Simulation summary

1. Cs3RbBr4 (Cmmm): PET-OMAD-S+D3(BJ) (machine-learned potential) ΔE_f -2.01 eV/atom
2. AuAgSn (Imm2, no. 44): GGA-PBEsol ΔE_f -0.08 eV/atom
3. IrRh2 (Immm): HSE (remark: doubtful: it includes the strain energy of another functional's geometry) ΔE_f -0.02 eV/atom
4. Co₂FeSn (P4/mmm, no. 123): BLYP ΔE_f 0.18 eV/atom
5. MoRh₂Zn (I4/mmm, no. 139): revTPSS ΔE_f -0.23 eV/atom
6. Tl₂AlH₅ (P4/mmm, no. 123): r²SCAN ΔE_f 0.15 eV/atom
7. AgInSnSe₄ (I4̄, no. 82): DFT-LDA ΔE_f -0.34 eV/atom
8. Ti₂Ir₃Ga (P4/mmm, no. 123): r²SCAN ΔE_f -0.77 eV/atom